DFT results

crystal	space group	case	theory	remark	result
Ag2HgGeSTe3	Cm	P substituting for S, 1 in 4	SevenNet-l3i5 (machine-learned potential)	-	energy of substitution 0.79 eV
VO	P4/nmm	(100) surface, 9.8 Å film	GGA-PBEsol	-	near-Fermi-level density of states (DOS, window half-width ≈ 0.2 eV) 0.428 states/eV per atom
Nb3N	Pnma	(100) surface plane, 11.0 Å film	HSE	-	near-Fermi-level density of states (DOS, window half-width ≈ 0.2 eV) 0.342 states/eV per atom
ordered PbS0.25Se0.25Te0.5	Pm	neutral point defect S_Se, 32-atom cell, from the pure elements	MACE-MPA-0 (machine-learned potential)	-	energy of formation 0.07 eV
MgY2ScC	P4/mmm	neutral point defect Mg_Sc, 40-atom cell	HSE	-	near-Fermi-level density of states (DOS, window half-width ≈ 0.4 eV) 0.660 states/eV per atom
Ca2Rh4InGa3	C222	Ba substituting for Ca, 1 in 6	HSE	-	energy of substitution 0.65 eV
PdNi2Zn3	-	slab cut parallel to the (110) plane, about 8 Å thick, with Mn for the outermost Ni	LDA	-	net spin moment 0.58 Bohr magnetons per atom
Mo2Rh5Co	Amm2	neutral point defect O_i, 32-atom cell	r²SCAN	-	near-Fermi-level density of states (DOS, window half-width ≈ 0.4 eV) 0.678 states/eV per atom; spin polarisation in the vicinity of the Fermi level 1.58 %; total spin magnetic moment of the cell 7.32 Bohr magnetons; largest single-site spin moment (m_max) 1.759 Bohr magnetons
Hf6PtAl2	P-62m	neutral point defect H_i, 27-atom cell, from the pure elements	vdW-DF3-opt1	doubtful: it includes the strain energy of another functional's geometry	energy of formation -0.82 eV
VFe2Pd6	Fmmm	(010) surface, 11.2 Å film	r²SCAN	doubtful	net spin moment 0.66 Bohr magnetons per atom
ScZr4In	Cmmm	-	PET-OMat-S (machine-learned potential)	-	atomic volume 22.9 Å³/atom
Ti2Pd2GaSb	I-42d	(110) surface plane, 6.4 Å film	r²SCAN	-	work function Φ 4.17 eV
Nb2MoZn	P4/mmm	-	rev-vdW-DF2	-	near-Fermi-level density of states (DOS, window half-width ≈ 0.2 eV) 0.510 states/eV per atom; ⟨v_F⟩ 4.200 10⁵ m/s
Sc4Ir3	R-3m	-	r²SCAN+SOC	-	atomic volume 18.6 Å³/atom
FrPbCO3F	P-6m2	(11-20) surface plane, 8.1 Å film	N12-SX	doubtful: the cells may differ in a second way, such as a distortion that only some of them made, so their differences needn't come from the stated change	calculated E_gap 4.81 eV
RaB2PbO6	R-3	neutral point defect H_i, 40-atom cell	GGA-PBEsol	doubtful: two programs disagree under PBEsol	largest single-site spin moment (m_max) 0.626 Bohr magnetons